| crystal | space group | case | method | remark | result |
|---|---|---|---|---|---|
| Sn4CdS5 | R-3m, rhombohedral | - | DFT-r2SCAN | - | ρ_calc 5.234 g/cm^3; average nearest-neighbor distance 2.860 Å; lattice parameter along the a axis 4.070 Å; unit-cell parameter c 49.59 Å; mean bond length between the Cd site and its 6 nearest neighbours 2.776 Å |
| Al2Cu2SO3 | Cm, monoclinic | - | optPBE-vdW | - | ΔEf -1.78 eV atom⁻¹ |
| Cd2Mg2SeS3 | Pmm2, orthorhombic | - | DFT-PBEsol | - | ΔEf -0.96 eV atom⁻¹ |
| CaBi | P63/mmc | +1.6% biaxial strain in the (0001) plane, other dimensions held | DFT-HSE06 | doubtful: the k-points may have missed a band edge, or a crossing of bands | computed E_gap 0.20 eV |